DFT results

We ran r²SCAN+rVV10 on LiAs5O12 (Pm) and found that its magnetic moment is 0.00 μB per atom. When CaMgAl2Te2S3 (P3m1) is calculated with r²SCAN+rVV10, the magnetic moment is 0.00 μB per atom. We ran r²SCAN+rVV10 on MgGaIO6 (P4_2nm) and found that its magnetic moment is 0.00 μB per atom. We ran r2SCAN meta-GGA on Li3GaGeSe5 (Pna2_1) and found that its magnetic moment is 0.00 μB per atom. When SrGa2Se4 (Fddd) is calculated with r2SCAN meta-GGA, the magnetic moment is 0.00 μB per atom. When Sn3Ge19Si4 (P1) is calculated with r²SCAN+rVV10, the magnetic moment is 0.00 μB per atom. We ran r²SCAN+rVV10 on CsZr12Ge12Sb8Te4 (Fmmm) and found that its magnetic moment is 0.00 μB per atom. We ran HSE06+D3 on In3GaN4 (P6_3mc) and found that its magnetic moment is 0.00 μB per atom. When Ba24YTh6PaS56 (Amm2) is calculated with r²SCAN+rVV10, the magnetic moment is 0.00 μB per atom. We ran HSE06+D3 on HfSn3S8 (P6_3mc) and found that its magnetic moment is 0.00 μB per atom. When LiMo3Re3Te8 (R3) is calculated with r²SCAN+rVV10, the magnetic moment is 0.00 μB per atom. When Sb2O3 (antimony trioxide) (Pccn) is calculated with r²SCAN+rVV10, the magnetic moment is 0.00 μB per atom. When Ca3Pb4S7 (R3) is calculated with r²SCAN+rVV10, the magnetic moment is 0.00 μB per atom. When Mo10Ru15Ir14Zn21 (C2/m) is calculated with r2SCAN meta-GGA, the magnetic moment is 0.00 μB per atom. When FeCo7 (Fm-3m) is calculated with r2SCAN meta-GGA, the magnetic moment is 1.94 μB per atom. We ran r²SCAN+rVV10 on Tl2BaO2 (R-3m) and found that its magnetic moment is 0.00 μB per atom. We ran r2SCAN meta-GGA on V2Ga2C (P6_3/mmc) and found that its magnetic moment is 0.00 μB per atom. We ran r²SCAN+rVV10 on BeAu2O3(OH)F (P21/m) and found that its magnetic moment is 0.00 μB per atom. When Ba3SnTe4 (R3m) is calculated with HSE06 hybrid DFT, the magnetic moment is 0.00 μB per atom. When CuHg2AlSe4 (I-4) is calculated with HSE06+D3, the magnetic moment is 0.00 μB per atom. We ran SCAN on CaBi2Mn3O11 (Pn-3) (remark: the magnetic order is undecided) and found that its magnetic moment is 0.41 μB per atom. We ran HSEsol on LiAg4Cd7In4Se15I (P1) and found that its magnetic moment is 0.00 μB per atom. We ran r²SCAN+rVV10 on Sr9B8O7N12 (Pm) and found that its magnetic moment is 0.00 μB per atom. When Ca2SnSeI4 (Cmcm) is calculated with r2SCAN meta-GGA, the magnetic moment is 0.00 μB per atom.